Simulation summary

Within optB88-vdW//rev-vdW-DF2, the reaction SiH2OH* → SiHOH* + H* on Si-terminated hexagonal MoSi2(10-11) (remark: the same calculation in rev-vdW-DF2 missed its lab check; the surface itself rearranges; no saddle was found on the path) is found to have an energy of the proposed path's top above the adsorbed reactant of 0.16 eV.
MoO2I2* → MoO2I* + I* on Mo(110) already carrying 10.7 × 10¹⁴ O adatoms/cm² (simulation cell of 1.12 nm² in the surface plane) was studied in optB88-vdW//rev-vdW-DF2 (remark: the same calculation in rev-vdW-DF2 missed its lab check on clean surfaces' barriers; the layer rearranges into a higher form than its reference, and a lower one may exist; it may split as it lands; the layer has a lower arrangement that the search missed; the barrier may be far too high, as the path may not begin at the reactant's lowest pose; no saddle was found on the path), where its energy of the proposed path's top above the adsorbed reactant equals 0.41 eV.
Al(CH3)Cl(ads) → AlCl(ads) + CH3(ads) on Ru(0001) was studied in RPBE//rev-vdW-DF2 (remark: no saddle was found on the path), where its energy of the proposed path's top above the adsorbed reactant equals 0.27 eV.
Within RPBE//rev-vdW-DF2, the reaction Ir(hfac)(CO)* → Ir(CO)* + hfac* on Ir(211) (hfac: hexafluoroacetylacetonate) (remark: no saddle was found on the path; the top lies below the separated reactants or products) is found to have an energy of the proposed path's top above the adsorbed reactant of -0.11 eV.